Compound & Symmetry & Case & Theory & Remark & Result \\
\hline
cubic Na$_2$AuBr & No. 225 & - & r2SCAN & - & stiffness matrix element C44 3.32 GPa; ν$_H$ 0.340; polycrystalline longitudinal elastic wave velocity v$_l$ 2.551 km/s; aggregate shear-wave velocity V$_S$ 1.255 km/s; elastic-constant Debye temperature T$_D$ 144.7 K \\
tetragonal BaLi$_2$Te$_2$ & No. 139 & - & TM & - & enthalpy of formation -1.4 eV/atom \\
rhombohedral CuAlSi$_2$O$_6$ & No. 155 & - & r2SCAN & - & volume per atom 8 Å³ per atom \\
cubic Mg$_3$Cd & No. 225 & in the unit cell of Mg$_3$Nd & PBEsol & without LO-TO splitting & highest optical phonon frequency at Γ 179 cm^-1 \\
monoclinic SnSi$_4$Ge$_2$C$_3$ & No. 8 & - & HSE06 & - & volume per atom 15 Å³ per atom \\
tetragonal In$_5$GaP$_6$ & No. 115 & - & r2SCAN & without LO-TO splitting & highest optical phonon frequency at Γ 347 cm^-1 \\
tetragonal LiVPd$_2$ & No. 123 & - & PBEsol & without LO-TO splitting & highest optical phonon frequency at Γ 413 cm^-1 \\
tetragonal Rb$_2$K$_2$Na$_4$SeS$_3$ & No. 107 & - & r2SCAN+D4 & doubtful: it includes the strain energy of another functional's geometry & enthalpy of formation -1.3 eV/atom \\
monoclinic MgZr$_2$ & No. 12 & - & r2SCAN & - & computed band gap E$_g$ 0.0 eV \\
monoclinic rubidium ozonide (RbO$_3$) & No. 4 & - & MS1 & doubtful: it includes the strain energy of another functional's geometry & enthalpy of formation -0.6 eV/atom \\
orthorhombic ThTeF$_2$ & No. 59 & -2.4% [001] uniaxial strain & r2SCAN & - & elastic strain energy 2.983 meV atom⁻¹; uniaxial stress (tension positive) -2.042 GPa \\
monoclinic SrMg$_3$SnN$_4$ & No. 8 & +0.75% (001) biaxial strain & r2SCAN & without LO-TO splitting & highest optical phonon frequency at Γ 713 cm^-1 \\